Calculated properties

NH₂ on fluorinated α-Al₂O₃(0001) (5.1 terminal and 5.1 bridging F per nm²), undissociated, 0.73 molecules/nm² by r2SCAN+rVV10 → shortest bond from adsorbate N to surface Al 1.97 Å, largest change in N-H bond length on adsorption -0.006 Å